First-principles data

LDA predicts that Al2Ga2SbAs3 in Pmm2 (-0.75% biaxial strain in the (001) plane) has a theoretical smallest direct gap of 0.625 eV.
r²SCAN+SOC gives AuHfTi2 in P4/mmm, #123 (fixed HfZr2Au cell) a density of states within about 0.2 eV of the Fermi level of 1.110 states/eV per atom and a mean Fermi velocity of 1.776 10⁵ m/s.
r2SCAN gives Ca3GeO in Imma a formation energy of -1.74 eV per atom.
PET-MAD-S 1.6 (machine-learned potential) predicts that C4GePb2Si2Sn in P1, #1 (uniaxial strain ε = +1% along [001]) (remark: without LO-TO splitting) has a highest zone-center phonon of 725 cm⁻¹.
LDA predicts that Al2As5Ga2In in Cm, #8 (+2.4% biaxial strain in (010), no Poisson relaxation) (remark: doubtful: the gap is so narrow that the bands may be crossed or inverted) has a theoretical smallest direct gap of 0.124 eV.
r²SCAN+D3(BJ) gives ScAlBi2O6 in Cm (remark: doubtful: the cell and its end members may not have kept one structure) an energy of mixing from ScBiO3 and AlBiO3 in the C2/m structure of 21.42 meV/atom.
PET-OMAD-S (machine-learned potential) gives AlMgY2 in Fm-3m, #225 a shear modulus (Hill average) of 30.66 GPa, a Young's modulus (Hill average) of 76.57 GPa, an elastic constant C11 of 68.11 GPa, an elastic constant C12 of 42.12 GPa, an elastic constant C44 of 53.80 GPa and a Poisson's ratio (Hill average) of 0.249.
r2SCAN gives CdZn4S4Se in Imm2 (remark: without LO-TO splitting) a highest zone-center phonon of 325 cm⁻¹.
LDA predicts that Mg2SnSiO6 in R3 has an electron effective mass of 0.39 electron masses.
HSE06 gives C2InSnY6 in Fm-3m, #225 a theoretical band gap of 0.00 eV.
vdW-DF3-opt2 gives Zr2Nb2CO3 in Cmmm (on the lattice of Zr2Nb2CN3) a density of states within about 0.2 eV of the Fermi level of 0.476 states/eV per atom.
WC predicts that Al3Ca3CuSn2 in P-62m, #189 has a formation energy of -0.46 eV per atom.